DFT results

InGaZnO₄ in a low-density amorphous state at 4.75 g/cm³, O atom (bonded to 2 In, 1 Ga and 1 Zn; 2.92 Å from the defect) at interstitial H (charge +1; as a hydroxyl; nearest metals In at 2.5 Å, In at 2.5 Å, Zn at 2.6 Å, In at 2.7 Å and In at 2.7 Å)
functional: HSE06 on r2SCAN geometries
remark: such values missed their lab check; a learned potential made the glass
quadrupole coupling C_Q of ¹⁷O: -1.58 MHz

amorphous In-Ga-Zn oxide (In:Ga:Zn = 3:1:2), O atom (bonded to 2 In and 2 Zn; 3.36 Å from the defect) at an O vacancy (charge 0; the missing O was bonded to 3 In; nearest metals In at 1.3 Å, In at 1.9 Å, In at 2.6 Å, In at 3.6 Å and Zn at 3.8 Å)
functional: HSE06 on r2SCAN geometries
remark: such values missed their lab check; a learned potential made the glass
quadrupole coupling C_Q of ¹⁷O: 1.98 MHz

non-crystalline In–Ga–Zn oxide with [In]:[Ga]:[Zn] = 2:1:3, O atom (bonded to 2 In and 2 Zn; to 1 In and 2 Zn without the defect; 3.88 Å from the defect) at interstitial H (charge -1; as a hydroxyl; nearest metals Zn at 2.5 Å, Zn at 2.6 Å, In at 2.7 Å, In at 2.9 Å and Zn at 2.9 Å)
functional: r2SCAN meta-GGA
remark: such values missed their lab check; a learned potential made the glass; it may ionize in a larger cell; metals trap two of the electrons, and in HSE06 such forms are almost never as stable as charge +1
quadrupole coupling C_Q of ¹⁷O: -2.31 MHz
field-gradient asymmetry η: 0.37

amorphous In-Ga-Zn oxide (In:Ga:Zn = 1:2:1), O atom (bonded to 2 In, 1 Ga and 1 Zn at 1.84 to 2.47 Å), defect-free, quenched sample 3
functional: r2SCAN with semicore states
remark: such values missed their lab check; a learned potential made the glass; the sign means little, as η is near 1
quadrupole coupling C_Q of ¹⁷O: -2.87 MHz

amorphous In-Ga-Zn oxide (In:Ga:Zn = 10:1:1), O atom (bonded to 4 In at 2.15 to 2.20 Å), defect-free, quenched sample 4
functional: HSE06 on r2SCAN geometries
remark: such values missed their lab check; a learned potential made the glass
quadrupole coupling C_Q of ¹⁷O: 1.58 MHz

non-crystalline In–Ga–Zn oxide with [In]:[Ga]:[Zn] = 1:3:2, O atom (bonded to 3 Ga; 3.09 Å from the defect) at interstitial H (charge +1; as a hydroxyl; nearest metals Ga at 2.3 Å, Zn at 2.4 Å, Ga at 3.3 Å, Zn at 3.3 Å and Zn at 3.4 Å)
functional: r2SCAN meta-GGA
remark: such values missed their lab check; a learned potential made the glass
quadrupole coupling C_Q of ¹⁷O: 5.73 MHz
field-gradient asymmetry η: 0.53

amorphous Ga-Zn oxide (Ga:Zn = 2:1), O atom (bonded to 2 Ga and 1 Zn at 1.83 to 1.99 Å) (the lower in coupling of 2 such), defect-free, quenched sample 1
functional: HSE06 on r2SCAN geometries
remark: such values missed their lab check; a learned potential made the glass; the sign means little, as η is near 1
quadrupole coupling C_Q of ¹⁷O: -5.02 MHz

non-crystalline In–Ga–Zn oxide with [In]:[Ga]:[Zn] = 2:3:1, O atom (bonded to 1 In and 2 Ga at 1.84 to 2.14 Å), quenched sample no. 1, free of defects
functional: LAK on r2SCAN geometries
remark: such values missed their lab check; a learned potential made the glass
quadrupole coupling C_Q of ¹⁷O: 5.49 MHz

amorphous In-Ga-Zn oxide (In:Ga:Zn = 1:1:4), O atom (bonded to 1 In, 1 Ga and 2 Zn; 3.11 Å from the defect) at an O vacancy holding one H (charge -1; as H on metal; the missing O was bonded to 1 In, 1 Ga and 1 Zn; nearest metals Ga at 2.0 Å, In at 2.1 Å, Zn at 2.4 Å, In at 3.2 Å and Zn at 3.5 Å)
functional: LAK on r2SCAN geometries
remark: such values missed their lab check; a learned potential made the glass; it may ionize in a larger cell; metals trap two of the electrons, and in HSE06 such forms are almost never as stable as charge +1
quadrupole coupling C_Q of ¹⁷O: 4.31 MHz

amorphous In-Ga-Zn oxide (In:Ga:Zn = 1:4:1), O atom (bonded to 2 Ga and 1 Zn at 1.81 to 1.92 Å), defect-free, quenched sample 2
functional: r2SCAN with semicore states
remark: such values missed their lab check; a learned potential made the glass
quadrupole coupling C_Q of ¹⁷O: 4.85 MHz

amorphous In-Zn oxide (In:Zn = 1:5), O atom (bonded to 1 In and 3 Zn; 3.12 Å from the defect) (the lower in coupling of 2 such) at an O vacancy (charge 0; the missing O was bonded to 3 In; nearest metals In at 1.8 Å, In at 1.9 Å, In at 2.3 Å, Zn at 3.1 Å and Zn at 3.2 Å)
functional: LAK on r2SCAN geometries
remark: such values missed their lab check; a learned potential made the glass
quadrupole coupling C_Q of ¹⁷O: -2.40 MHz

amorphous In-Ga-Zn oxide (In:Ga:Zn = 1:1:2), O atom (bonded to 1 In, 1 Ga and 1 Zn at 1.83 to 2.03 Å), defect-free, quenched sample 6
functional: r2SCAN with semicore states
remark: such values missed their lab check; a learned potential made the glass
quadrupole coupling C_Q of ¹⁷O: 5.18 MHz

amorphous In-Ga oxide (In:Ga = 1:1), O atom (bonded to 2 In and 1 Ga; 3.92 Å from the defect) at interstitial H (charge -1; as H on metal; nearest metals Ga at 1.6 Å, In at 1.9 Å, Ga at 2.7 Å, In at 2.9 Å and Ga at 3.0 Å)
functional: r2SCAN meta-GGA
remark: such values missed their lab check; a learned potential made the glass; usually not the lowest form at this charge
quadrupole coupling C_Q of ¹⁷O: 3.06 MHz
field-gradient asymmetry η: 0.48

amorphous InGaO_x (In/Ga = 3/1), O atom (bonded to 3 In and 1 Ga; 3.83 Å from the defect) at interstitial H (charge +1; as a hydroxyl; nearest metals In at 2.8 Å, Ga at 2.9 Å, In at 2.9 Å, In at 3.1 Å and In at 3.1 Å)
functional: LAK on r2SCAN geometries
remark: such values missed their lab check; a learned potential made the glass; includes a lasting rearrangement of the glass
quadrupole coupling C_Q of ¹⁷O: -2.24 MHz

amorphous Ga₂O₃, O atom (bonded to 3 Ga; 3.76 Å from the defect) at interstitial H (charge -1; as H on metal; nearest metals Ga at 1.5 Å, Ga at 1.9 Å, Ga at 2.9 Å, Ga at 3.2 Å and Ga at 3.3 Å)
functional: LAK on r2SCAN geometries
remark: such values missed their lab check; a learned potential made the glass; usually not the lowest form at this charge
quadrupole coupling C_Q of ¹⁷O: 5.97 MHz

amorphous InGaO_x (In/Ga = 1/2), O atom (bonded to 3 Ga; 2.94 Å from the defect) at an O vacancy holding one H (charge +1; as H on metal; the missing O was bonded to 2 In and 1 Ga; nearest metals Ga at 1.9 Å, In at 2.2 Å, In at 2.4 Å, Ga at 3.0 Å and Ga at 3.4 Å)
functional: HSE06 on r2SCAN geometries
remark: such values missed their lab check; a learned potential made the glass
quadrupole coupling C_Q of ¹⁷O: 6.44 MHz

amorphous In-Ga-Zn oxide (In:Ga:Zn = 1:3:6), O atom (bonded to 1 Ga and 2 Zn; 3.68 Å from the defect) at interstitial H (charge -1; as a hydroxyl; nearest metals Zn at 2.4 Å, Zn at 2.4 Å, Zn at 2.6 Å, Ga at 2.7 Å and Ga at 2.8 Å)
functional: r2SCAN meta-GGA
remark: such values missed their lab check; a learned potential made the glass; metals trap two of the electrons, and in HSE06 such forms are almost never as stable as charge +1; includes a lasting rearrangement of the glass
quadrupole coupling C_Q of ¹⁷O: 5.61 MHz
field-gradient asymmetry η: 0.47

amorphous GaZnO_x (Ga/Zn = 1/1), O atom (bonded to 4 Zn at 1.90 to 2.08 Å), quenched sample no. 1, free of defects
functional: LAK on r2SCAN geometries
remark: such values missed their lab check; a learned potential made the glass
quadrupole coupling C_Q of ¹⁷O: 1.66 MHz

amorphous In2O3, O atom (bonded to 5 In; to 4 In without the defect; 3.39 Å from the defect) at an O vacancy (charge +2; the missing O was bonded to 4 In; nearest metals In at 1.9 Å, In at 2.3 Å, In at 2.6 Å, In at 2.8 Å and In at 3.0 Å)
functional: HSE06 on r2SCAN geometries
remark: such values missed their lab check; a learned potential made the glass
quadrupole coupling C_Q of ¹⁷O: -1.76 MHz

amorphous In-Zn oxide (In:Zn = 1:1), O atom (bonded to 3 In and 1 Zn; 2.70 Å from the defect) at an O vacancy holding two H (charge +2; as one H on metal and a hydroxyl; the missing O was bonded to 3 In and 1 Zn; nearest metals Zn at 1.9 Å, In at 2.2 Å, In at 2.2 Å, In at 2.7 Å and Zn at 3.3 Å)
functional: LAK on r2SCAN geometries
remark: such values missed their lab check; a learned potential made the glass; the structure isn't a minimum in HSE06
quadrupole coupling C_Q of ¹⁷O: 1.01 MHz

amorphous In-Ga-Zn oxide (In:Ga:Zn = 5:1:3), O atom (bonded to 2 In and 2 Zn at 1.87 to 2.49 Å), defect-free, quenched sample 2
functional: r2SCAN with semicore states
remark: such values missed their lab check; a learned potential made the glass
quadrupole coupling C_Q of ¹⁷O: -2.22 MHz

non-crystalline In–Ga–Zn oxide with [In]:[Ga]:[Zn] = 2:1:1, O atom (bonded to 3 In and 1 Ga; 3.05 Å from the defect) at an O vacancy holding one H (charge +1; as H on metal; the missing O was bonded to 1 In, 1 Ga and 1 Zn; nearest metals Ga at 1.8 Å, In at 2.3 Å, Zn at 2.6 Å, Ga at 3.3 Å and Zn at 3.5 Å)
functional: HSE06 on r2SCAN geometries
remark: such values missed their lab check; a learned potential made the glass
quadrupole coupling C_Q of ¹⁷O: 2.98 MHz

non-crystalline In–Ga–Zn oxide with [In]:[Ga]:[Zn] = 3:2:1, O atom (bonded to 2 In and 1 Zn at 1.96 to 2.07 Å), quenched sample no. 2, free of defects
functional: HSE06 on r2SCAN geometries
remark: such values missed their lab check; a learned potential made the glass
quadrupole coupling C_Q of ¹⁷O: 5.31 MHz

amorphous InZnO_x (In/Zn = 1/3), O atom (bonded to 1 In and 3 Zn at 1.95 to 2.19 Å), quenched sample no. 1, free of defects
functional: r2SCAN meta-GGA
remark: such values missed their lab check; a learned potential made the glass
quadrupole coupling C_Q of ¹⁷O: 3.14 MHz
field-gradient asymmetry η: 0.47